With HSE06@PBE, we obtain for tin substituting for boron in a sheet of BN (boron nitride) (+1.6% in-plane biaxial strain, 1 in 16 substituted) a calculated widest DOS gap near the Fermi level EF of 3.698 eV, a calculated HOMO-LUMO gap of 1.502 eV, a net spin magnetisation per cell of 1 μ_B and a maximum site-projected spin moment of 0.192 μ_B.

Calculations on monoclinic Zn2GeP2Cl2 in C2 with PBE+D3(BJ) yield a mean spacing of neighbouring layers of 5.290 Å.

Calculations on 3R-tungsten disulfide with rev-vdW-DF2 yield a calculated widest DOS gap near the Fermi level EF of 0.872 eV and a calculated HOMO-LUMO gap of 0.872 eV. Experimentally, it has an optical gap of 2.07 eV (3R).

Calculations on trigonal In3NP2(11-20) in P3m1 (5.9-Å-thick slab) with r2SCAN meta-GGA yield a surface energy of 0.68 J/m2.

With r²SCAN+SOC, we obtain for orthorhombic La2BC3 in Amm2 a calculated VBM–CBM gap of 0.00 eV.

Calculations on Ga3Al3N5As in Cm with GGA-PBE yield a near-Fermi-level density of states (DOS, window half-width ≈ 0.4 eV) of 0.047 states/eV per atom.

Calculations on arsenic substituting for selenium (10-fold site) in a sheet of PdTa2S4Se2 (As doping level: 25%) with GGA-PBEsol yield a near-Fermi-level density of states (DOS, window half-width ≈ 0.4 eV) of 0.241 states/eV per atom.

Calculations on tetragonal HfZrSiGeO8 in I-4m2 with GGA-PBEsol yield an electron effective mass m* of 1.39 m0.